Relaxed structures from a DFT study of an ordered monolayer of the sulfonic acid C12H26O3S (R-SO3H → RSO3* + H*, R = dodecyl, H* on a surface anion) on bare β-Ga2O3(010)

They can include metastable forms, forms that only their symmetry keeps from distorting, and reference structures, such as a clean host or a free molecule. Many lattices were held, and may come from another functional. Learned potentials proposed many of the starting structures, and made any amorphous part.

A slab (12 C, 24 Ga, 26 H, 39 O and 1 S atoms), relaxed in rev-vdW-DF2 with the first 20 atoms held:
102
Lattice="2.8843 11.8541 0 -5.7975 0 0 0 0 48" pbc="T T F"
O -4.342 0.069 1.014
O -4.298 3.641 1.036
O -1.664 3.983 1
O -1.263 7.878 1
O 1.372 8.219 1.035
O 1.416 11.791 1.014
Ga -4.383 1.8 1.404
Ga -0.049 4.481 1.366
Ga -2.877 7.38 1.366
Ga 1.456 10.06 1.404
Ga -1.458 0.983 2.488
Ga -2.792 4.064 2.471
Ga -0.135 7.796 2.471
Ga -1.469 10.877 2.488
O 0.099 5.854 2.574
O -3.025 6.006 2.574
O 0.068 2.008 2.723
O -2.979 2.07 2.684
O 0.053 9.79 2.684
O -2.995 9.852 2.722
O -1.599 4.043 4.077
O -1.312 7.804 4.079
O 1.308 7.988 4.145
O -1.427 11.838 4.14
O -1.499 0.038 4.152
O -4.219 3.865 4.153
Ga 0.018 4.917 4.214
Ga -2.93 6.939 4.222
Ga -4.483 1.89 4.263
Ga 1.552 9.973 4.285
Ga -2.763 4.025 5.592
Ga -0.128 7.842 5.592
Ga -1.466 0.993 5.736
O -3.035 2.048 5.745
O 0.047 5.921 5.741
O 0.119 9.817 5.726
Ga -1.444 10.845 5.705
O 0.136 1.903 5.799
O -2.969 5.923 5.75
O -3.069 9.988 5.8
O -1.526 3.933 7.142
O -1.387 7.897 7.104
O -4.29 3.874 7.209
O 1.344 7.962 7.163
Ga -4.43 1.901 7.308
O -1.372 11.829 7.324
O -1.521 0.059 7.379
Ga -0.012 4.988 7.375
Ga -2.919 6.898 7.38
Ga 1.609 9.939 7.435
Ga -2.847 4.143 8.483
Ga -0.084 7.734 8.466
Ga -1.461 10.588 8.735
O 0.074 9.561 8.833
Ga -1.572 1.162 8.857
O 0.104 1.992 8.898
O -3.014 2.306 8.87
O -2.925 5.884 8.91
O -0.007 5.99 8.911
O -3.028 9.781 8.88
H -5.139 1.724 9.667
O -1.19 11.83 10.25
O -1.641 0.199 10.512
H 0.556 9.574 11.04
H -0.875 7.602 11.338
S -0.059 11.802 11.263
H -3.346 7.801 11.395
H -2.054 9.864 11.353
H -2.43 5.505 11.575
H 0.879 5.694 11.801
C 0.047 10.117 11.852
H -4.109 3.388 12.093
C -1.352 9.562 12.15
C -1.37 8.034 12.231
O -3.173 0.872 12.332
C -2.801 7.498 12.311
C -2.874 5.982 12.47
C -4.298 5.468 12.69
H 0.699 10.16 12.739
H -0.712 3.714 12.864
H 0.157 1.42 13.015
C -4.353 3.972 13.001
H -0.783 7.686 13.1
H -1.736 10.001 13.088
H -3.318 7.978 13.167
H -2.249 5.68 13.333
H 1.052 6.024 13.538
C 0.107 3.504 13.579
H -3.556 3.727 13.73
C 0.101 2.019 13.943
H 1.936 11.408 14.016
H -2.037 1.855 14.217
H -4.774 1.78 14.506
H -0.117 4.104 14.484
C -1.115 1.569 14.75
H -0.399 11.628 14.95
C -1.125 0.057 14.987
C 0.458 11.397 15.603
H 2.618 11.632 15.627
H -1.137 2.095 15.724
H 0.483 10.307 15.767
H -2.617 0.02 16.578

A slab (12 C, 24 Ga, 26 H, 39 O and 1 S atoms), relaxed in rev-vdW-DF2 with the first 20 atoms held:
102
Lattice="2.8843 11.8541 0 -5.7975 0 0 0 0 48" pbc="T T F"
O -4.342 0.069 1.014
O -4.298 3.641 1.036
O -1.664 3.983 1
O -1.263 7.878 1
O 1.372 8.219 1.035
O 1.416 11.791 1.014
Ga -4.383 1.8 1.404
Ga -0.049 4.481 1.366
Ga -2.877 7.38 1.366
Ga 1.456 10.06 1.404
Ga -1.458 0.983 2.488
Ga -2.792 4.064 2.471
Ga -0.135 7.796 2.471
Ga -1.469 10.877 2.488
O 0.099 5.854 2.574
O -3.025 6.006 2.574
O 0.068 2.008 2.723
O -2.979 2.07 2.684
O 0.053 9.79 2.684
O -2.995 9.852 2.722
O -1.498 0.038 4.148
O -1.6 4.04 4.078
O -1.312 7.806 4.076
O 1.309 7.991 4.146
O -4.222 3.863 4.15
Ga 0.016 4.916 4.213
Ga -2.93 6.941 4.218
O -1.425 11.833 4.15
Ga -4.482 1.885 4.263
Ga 1.556 9.976 4.287
Ga -2.771 4.024 5.589
Ga -0.13 7.847 5.588
Ga -1.467 0.995 5.728
O -3.037 2.045 5.743
O -2.972 5.922 5.743
O 0.041 5.923 5.738
O 0.122 9.822 5.729
Ga -1.44 10.853 5.731
O 0.139 1.898 5.799
O -3.066 9.997 5.806
O -1.535 3.928 7.14
O -1.391 7.895 7.096
O -4.294 3.879 7.195
O 1.345 7.965 7.159
Ga -4.434 1.901 7.312
O -1.523 0.067 7.371
Ga -0.019 4.985 7.368
Ga -2.923 6.897 7.368
Ga 1.609 9.945 7.435
O -1.371 11.83 7.366
Ga -2.859 4.146 8.477
Ga -0.087 7.727 8.454
Ga -1.59 1.187 8.83
O 0.065 9.554 8.812
Ga -1.464 10.599 8.797
O 0.08 2.023 8.871
O -3.048 2.308 8.864
O -2.921 5.888 8.899
O -0.001 5.985 8.903
O -3.043 9.803 8.892
H -5.195 1.866 9.688
O -1.152 11.68 10.427
O -1.616 0.307 10.502
H 0.456 9.556 10.832
H -4.722 3.498 11.066
H -3.762 5.954 11.146
H -3.215 8.436 11.118
S 0.066 11.745 11.335
C 0.459 10.083 11.799
H -0.214 5.275 12.092
H 0.4 7.582 12.091
H 2.526 10.669 12.103
H 0.212 1.546 12.235
C -4.731 3.545 12.175
C -3.982 5.995 12.228
C -3.442 8.507 12.199
H -0.395 9.753 12.412
O -3.044 0.735 12.469
H -0.957 2.842 12.535
H -3.707 3.283 12.502
C 1.819 9.917 12.49
C 0.734 4.978 12.582
C 1.372 7.408 12.593
C 0.082 2.517 12.745
H -2.487 8.36 12.739
H -3.042 5.742 12.757
H 1.713 10.084 13.574
H 0.547 5.021 13.671
H 1.164 7.47 13.68
H -0.629 0.328 14.283
C 0.257 2.294 14.251
H -4.506 1.949 14.436
H -1.764 1.626 14.644
C -0.73 1.283 14.83
H 0.145 3.251 14.792
C -0.543 1.023 16.324
H 1.459 10.882 16.36
H -5.307 0.674 16.509
H -2.576 0.337 16.712
C -1.538 -0.001 16.87
H -0.648 1.975 16.877
H 1.483 11.681 17.949

A slab (12 C, 24 Ga, 26 H, 39 O and 1 S atoms), relaxed in rev-vdW-DF2 with the first 20 atoms held:
102
Lattice="2.8843 11.8541 0 -5.7975 0 0 0 0 48" pbc="T T F"
O -4.342 0.069 1.014
O -4.298 3.641 1.036
O -1.664 3.983 1
O -1.263 7.878 1
O 1.372 8.219 1.035
O 1.416 11.791 1.014
Ga -4.383 1.8 1.404
Ga -0.049 4.481 1.366
Ga -2.877 7.38 1.366
Ga 1.456 10.06 1.404
Ga -1.458 0.983 2.488
Ga -2.792 4.064 2.471
Ga -0.135 7.796 2.471
Ga -1.469 10.877 2.488
O 0.099 5.854 2.574
O -3.025 6.006 2.574
O 0.068 2.008 2.723
O -2.979 2.07 2.684
O 0.053 9.79 2.684
O -2.995 9.852 2.722
O -1.503 0.04 4.148
O -1.605 4.038 4.08
O -1.313 7.807 4.078
O 1.302 7.99 4.144
O -1.424 11.833 4.149
O -4.216 3.862 4.151
Ga 0.016 4.905 4.209
Ga -2.933 6.942 4.224
Ga -4.474 1.887 4.257
Ga 1.546 9.974 4.273
Ga -2.768 4.039 5.599
Ga -0.133 7.824 5.593
Ga -1.46 0.996 5.729
O 0.04 5.902 5.733
O 0.114 9.829 5.743
Ga -1.457 10.852 5.727
O 0.145 1.901 5.791
O -3.031 2.044 5.751
O -2.976 5.936 5.758
O -3.08 9.994 5.782
O -1.525 3.929 7.145
O -1.394 7.882 7.088
O 1.29 7.946 7.141
O -4.269 3.882 7.202
Ga -4.42 1.907 7.294
O -1.506 0.069 7.377
Ga -0.007 4.988 7.375
Ga -2.945 6.927 7.393
Ga 1.546 9.934 7.383
O -1.386 11.828 7.37
Ga -2.837 4.145 8.49
Ga -0.118 7.75 8.477
O -3.02 9.59 8.723
Ga -1.541 1.19 8.843
O 0.092 2.125 8.836
Ga -1.529 10.561 8.758
O -3.014 2.291 8.903
O -2.933 5.889 8.915
O -0.014 5.997 8.904
O 0.037 9.583 8.869
H -5.139 1.957 9.622
O -1.401 0.079 10.381
O -1.837 11.662 10.389
H -3.051 9.35 10.766
H 1.397 7.559 11.163
S 2.696 11.599 11.241
H -0.081 5.477 11.397
H 0.353 9.885 11.374
H -1.081 7.745 11.504
C -3.319 9.888 11.691
H -1.719 3.281 11.839
H -2.543 5.584 11.927
C 0.991 7.95 12.119
C 1.068 9.484 12.111
C -0.418 7.396 12.323
O -0.076 0.614 12.375
C -0.438 5.867 12.369
H -2.563 9.72 12.477
C -1.81 5.28 12.699
H -3.065 1.167 12.838
C -1.792 3.754 12.84
H 1.656 7.551 12.907
H -3.935 3.456 13.066
H 0.286 5.526 13.135
H 0.811 9.898 13.1
H -0.845 7.801 13.262
H -0.872 3.451 13.376
C -2.999 3.193 13.595
H -2.164 5.719 13.654
C -2.94 1.68 13.811
H -1.182 11.069 13.887
H -1.932 1.403 14.172
H -4.992 1.51 14.475
H -3.054 3.697 14.58
C -3.992 1.165 14.792
C -1.123 11.494 14.907
H -0.161 11.147 15.328
H 2.548 11.257 15.305
C -2.283 10.962 15.747
H -3.811 1.605 15.792
H -2.265 9.862 15.823
H -2.251 11.366 16.772
